formula  symmetry  case  method  remark  result
Mg₀.₇₅Ni₀.₂₅S  Fm3̄m, #225  chemically disordered alloy  r2SCAN meta-GGA  -  cell volume per atom 16.8 A^3/atom
tetragonal FeS  -  (0 0 1) facet, S-terminated, with 2 Fe beneath, from the bulk band edges  r2SCAN+rVV10  -  CBM depth below vacuum 4.68 eV
CuAu-type In₀.₅Ga₀.₅As  -  complex of Si incorporated on the Ga sublattice and a Ga vacancy defect, an ordered alloy  HSE06 hybrid DFT  Si_Ga–v_Ga(-2) can rearrange into a lower defect; Si_Ga–v_Ga can rearrange into a lower defect  double acceptor level (1−/2−) above Ev 0.37 eV; double acceptor level (1−/2−) below Ec 0.26 eV
BBiCo₂O₁₀P₂  P2₁/m, #11  (0 1 0) facet, terminated by half a plane of O, with half a plane of O, P, Co, O, O, BiBO₂, O, O, Co, P and 2 O beneath, from the bulk band edges  HSE06 hybrid DFT  -  valence band maximum below the vacuum level 9.62 eV
AgCdInSe3  Cm  Y on Cd's site  r2SCAN+rVV10 with HSE06 band edges  -  donor level (1+/0) above Ev 0.73 eV; donor level (1+/0) below Ec 0.01 eV
Na₄CP₂O₇·2H₂O  P4̄, #81  neutral O vacancy defect, site 4h at 0.16 0.82 0.35, O-rich  r2SCAN+rVV10  -  defect formation energy 3.55 eV
W3NiB3  Cmcm  (100) surface, ending in W3NiB3 over W3NiB3  r2SCAN meta-GGA  -  displacement of surface tungsten atoms away from the middle of the slab -0.13 Å; displacement of surface nickel atoms away from the middle of the slab -0.02 Å; displacement of surface boron atoms away from the middle of the slab -0.09 Å
SrCa2O3  P-3m1  Ni on Ca's site  r2SCAN with HSE06 band edges  -  number of unpaired electrons in the +2 charge state 0.00; number of unpaired electrons in the +1 charge state 1; number of unpaired electrons in the 0 charge state 2; number of unpaired electrons in the -1 charge state 1; number of unpaired electrons in the -2 charge state 0.00
Ni₀.₇₅Co₀.₂₅O  Fm3̄m, #225  chemically disordered alloy  r2SCAN+U  -  mean absolute spin magnetic moment within Co atomic spheres 2.58 Bohr magnetons; mean absolute spin magnetic moment within Ni atomic spheres 1.66 Bohr magnetons
L12 LaSn3  Pm-3m  (110) surface, ending in 2 Sn over LaSn  r2SCAN meta-GGA  -  work function 4.19 eV
GeTe  R-3m  (0001) surface, ending in Te over Ge  r2SCAN+rVV10  -  displacement of surface tellurium atoms away from the middle of the slab 0.00 Å
platinum bismuth telluride Pt₃Bi₄Te₂  P31m, #157  -  r2SCAN+rVV10  -  layer strain upon isolation from the bulk 0.6 %; d_interlayer (bulk) 5.46 Å; shortest distance between atoms in adjacent layers 3.46 Å